First-principles data

## Ta2LaLi2O7 (I4/mmm), r2SCAN-relaxed structure
HSE06 results
Sharvin conductance per unit area through the (001) plane: 0.00742 ×10¹⁵ S/m²
Sharvin conductance per unit area through the (100) plane: 0.236 ×10¹⁵ S/m²
Sharvin conductance per unit area through the (110) plane: 0.247 ×10¹⁵ S/m²
Sharvin conductance per unit area through the (101) plane: 0.230 ×10¹⁵ S/m²
Sharvin conductance per unit area through the (111) plane: 0.244 ×10¹⁵ S/m²

## gaseous SnH3(iPr), name: trihydrido(isopropyl)tin
ωB97M-V without VV10//ωB97X-D3(BJ) results
remark: not checked against measurements
static isotropic electronic polarizability α_iso: 12.1 Å^3

## surface-hydroxylated α-Al2O3(0001) with bridge-bonded OH at an areal density of 15.3 nm⁻², band of the Al-O stretch of OH bonded to two Al (mixed with the motion of the slab's own bonds; one mode per cell) at the reacting site after the step O-HfCl3* + H2O → O-HfCl2(OH)* + HCl (earlier: HfCl4 binds at O-H and loses Cl as HCl), slab model with a cell area of 1.4 nm²
PBEsol results
remark: such values missed their lab check in r2SCAN+rVV10; the product may have lower forms; less sure, as it couples to atoms that were held
harmonic vibrational frequency: 692 1/cm

## (0001) surface of wurtzite CoO bearing 5.7 bridging OH groups per square nanometre, representing cobalt native oxide, reaction O-H* + MoO2Cl2 → O-MoO2Cl* + HCl at a full inhibitor layer of acetic acid (bound by AcOH + OH* → C2H3O2* + H2O; 5.7 per nm²), less one molecule per cell,, lateral cell area 1.40 nm², under 10 Pa of gas
transition-state theory on optB88-vdW//r2SCAN+rVV10 results
remark: not checked against measurements; this method nearly closes the oxide's gap; with estimated vibrations
E_a,des of the gaseous product at 400 °C (Arrhenius): 0.46 eV
log10(k_des/s⁻¹) of the gaseous product at 400 °C: 11.5